At the r2SCAN+rVV10 level, anatase TiO2:Ga,Li (2 Ga replacing Ti, 2 interstitial Li, 8-formula-unit cell) (lowest arrangement found, stress-free, space group P-1) (remark: not checked against measurements) shows an effective coordination number of Ga of 6, a largest displacement of Ga from its ideal site of 0.04 Å, a largest displacement of O from its ideal site of 0.11 Å, a mean bond length of Li of 1.919 Å, a shortest bond of Li of 1.911 Å and an effective coordination number of Li of 4.1.
At the r2SCAN+rVV10 level, wurtzite GaN with Sc on 16.7% of the cation sites ((0001) film at +3% biaxial strain, one quasi-random Ga40Sc8N48 cell) shows an effective coordination number of Ga of 4.0, a mean bond length of Ga of 1.978 Å, an effective coordination number of Sc of 4.0, a mean bond length of Sc of 2.100 Å, an effective coordination number of N of 3.9 and a mean bond length of N of 1.993 Å.